First-principles data

When cubic Ir3 Os5 Ta24 in Im3̄ is calculated with GGA-PBEsol, the bulk modulus is 265 GPa. When Y3RhSb3 in P3m1 is calculated with r²SCAN, the volume is 27.3 Å³ per atom. We ran a learned potential, on a structure that the potential relaxed and DFT didn't on rhombohedral B5 Tl1 Zr3 in R3̄m and found that its volume by a learned potential, on a structure that it relaxed and DFT didn't is 12.31 Å³ per atom, its formation energy by a learned potential, on a structure that it relaxed and DFT didn't is -0.906 eV per atom and its energy above rivals by a learned potential, on a structure that it relaxed and DFT didn't is 18 meV per atom. We ran r2SCAN+rVV10 on a (001) slab of stannite-type Cu₂CdSiTe₄ and found that its surface energy is 0.45 J/m².